Calculated properties

r2SCAN molecular dynamics run on initially bare Si(100), with buckled dimers (p(2×2)), after adding 13.5 F per nm², one impact of a neutral 15 eV Ar atom, incident along the normal, on a line that passes 0.72 Å from F 1.0 Å above the top and 1.81 Å from Si 0.2 Å below the top, slab at 0 K, depths below the host's highest atom, negative above it (remark: one trajectory, not a mean) finished: depth of the projectile (at 1.3 fs) = -4.16 Å, depth of the projectile (at 8.9 fs) = -3.51 Å, depth of the projectile (at 16.7 fs) = -2.87 Å, depth of the projectile (at 25.5 fs) = -2.24 Å, depth of the projectile (at 39.7 fs) = -1.72 Å, depth of the projectile (at 55.8 fs) = -1.43 Å
r2SCAN molecular dynamics run on rearranged a-Si3N4 + F + NH system, one impact of a neutral 5 eV O atom, impinging along the normal, aimed 0.1 Å from the highest Si, with the line 0.69 Å from an F atom 0.6 Å over the top and 0.10 Å from an Si atom 0.8 Å under the top, surface at 0 K, depths below the host's highest atom (above it negative) (remark: one trajectory, not a mean; a learned potential made the glass) finished: depth of the projectile (at 1.2 fs) = -3.41 Å, depth of the projectile (at 9.3 fs) = -2.78 Å, depth of the projectile (at 17.4 fs) = -2.17 Å, depth of the projectile (at 29.9 fs) = -1.53 Å, depth of the projectile (at 44.9 fs) = -1.03 Å, depth of the projectile (at 56.9 fs) = -0.58 Å